DFT results

Pd9CoFe2 in P4/mmm, under +2.25% shear between [001] and [100]
functional: DFT (PBEsol)
mean distance to the nearest neighbour: 2.666 Å
shortest distance from Pd to its first shell of neighbours: 2.662 Å
longest distance from Pd to its first shell of neighbours: 2.740 Å

Y3MgLi2S6 in C2/m, under +2.25% shear between [001] and [010]
functional: DFT (r2SCAN)
mean distance to the nearest neighbour: 2.667 Å
shortest distance from S to its first shell of neighbours: 2.620 Å
longest distance from S to its first shell of neighbours: 2.770 Å

Ce2AsCl2I in P4mm, +3% strain along the [001] axis, no transverse cell relaxation
functional: DFT (PBEsol)
mean distance to the nearest neighbour: 3.010 Å
shortest distance from Cl to its first shell of neighbours: 2.917 Å
longest distance from Cl to its first shell of neighbours: 3.072 Å

ScHfGa in P4/nmm, on the lattice of ScHfSn
functional: DFT (r2SCAN)
mean distance to the nearest neighbour: 2.981 Å
mean distance from the Ga site to its 9 nearest neighbours: 3.013 Å

In2CaTe4 in I422, under biaxial strain of -4.5% in the (001) plane, other dimensions fixed
functional: hybrid DFT (HSE06)
mean distance to the nearest neighbour: 2.870 Å
shortest distance from In to its first shell of neighbours: 2.790 Å
longest distance from In to its first shell of neighbours: 2.790 Å

InZnSbTe in R3m, in the unit cell of ZnInAsTe
functional: DFT (r2SCAN)
mean distance to the nearest neighbour: 2.593 Å
mean distance from the Sb site to its 4 nearest neighbours: 2.648 Å

Cu4CoNb in F-43m, in the unit cell of NbIrCu4
functional: DFT (r2SCAN)
mean distance to the nearest neighbour: 2.506 Å
mean distance from the Co site to its 16 nearest neighbours: 2.815 Å

C9H7P3 in P-1, in the unit cell of C9H7As3
functional: rVV10
mean distance to the nearest neighbour: 1.245 Å
mean distance from the P site to its first shell of neighbours: 1.720 Å

CoCu2I4 in Fmm2, under biaxial strain of +2.25% in the (001) plane, other dimensions fixed
functional: DFT (r2SCAN)
mean distance to the nearest neighbour: 2.611 Å
shortest distance from Cu to its first shell of neighbours: 2.631 Å
longest distance from Cu to its first shell of neighbours: 2.633 Å

Sc4AsS4 in C2/m, +4.5% uniaxial strain along [100], other dimensions held
functional: DFT (r2SCAN)
mean distance to the nearest neighbour: 2.607 Å
shortest distance from Sc to its first shell of neighbours: 2.553 Å
longest distance from Sc to its first shell of neighbours: 2.719 Å

PtNiMg4S8 in C2/m, +1.6% strain along the [100] axis, no transverse cell relaxation
functional: DFT (r2SCAN)
mean distance to the nearest neighbour: 2.382 Å
shortest distance from S to its first shell of neighbours: 2.305 Å
longest distance from S to its first shell of neighbours: 2.615 Å

Sn2Li2La3 in Immm, under biaxial strain of +2.4% in the (001) plane, other dimensions fixed
functional: DFT (r2SCAN)
mean distance to the nearest neighbour: 2.961 Å
shortest distance from Sn to its first shell of neighbours: 2.779 Å
longest distance from Sn to its first shell of neighbours: 2.779 Å

NbZrHfN3 in P3m1, in the unit cell of HfTiNbN3
functional: DFT (r2SCAN)
mean distance to the nearest neighbour: 2.182 Å
mean distance from the Zr site to its 6 nearest neighbours: 2.224 Å

strontium superoxide (SrO4) in P2/m, in the unit cell of CaO4
functional: r2SCAN+D3(BJ)
mean distance to the nearest neighbour: 1.579 Å
mean distance from the Sr site to its 10 nearest neighbours: 2.445 Å

PbGe3C2 in P3m1, in the unit cell of SnGe3C2
functional: DFT (r2SCAN)
mean distance to the nearest neighbour: 2.036 Å
mean distance from the Pb site to its 3 nearest neighbours: 2.256 Å

Pb2ZnS2Se in C2, in the unit cell of ZnHg2S2Se
functional: DFT (PBEsol)
mean distance to the nearest neighbour: 2.585 Å
mean distance from the Pb site to its 2 nearest neighbours: 2.810 Å